{"compound": "LaScO3 (lanthanum scandate)", "space_group": "#74", "method": "r2SCAN+rVV10", "shear modulus [GPa]": 83.5, "Young's modulus [GPa]": 215}
{"compound": "AgCu3V4O12", "space_group": "Im-3", "method": "HSE06", "calculated least direct gap [eV]": 1.28}